Computed values

At the r²SCAN+rVV10 level, a single Ru adatom on a coherently strained Ag bilayer on a substrate of W(110) (remark: the added element's arrangement is assumed) shows a distance to the nearest Ag atom (at the easiest hop's saddle) of 2.63 Å, a height above the clean surface's outermost atom (at the easiest hop's saddle) of 2.07 Å, a Bader charge (at the easiest hop's saddle) of 0.13 e and a magnitude of its Hirshfeld spin moment (at the easiest hop's saddle) of 2.87 μB.
According to r²SCAN+rVV10, a lone Ru ad-atom on Ag(111) has a distance to the nearest Ag atom (at its lowest site) of 2.67 Å, a height above the clean surface's outermost atom (at its lowest site) of 1.99 Å, a Bader charge (at its lowest site) of 0.17 e, a magnitude of its Hirshfeld spin moment (at its lowest site) of 2.87 μB and an energy in the hcp hollow less that in the fcc hollow of 0.014 eV.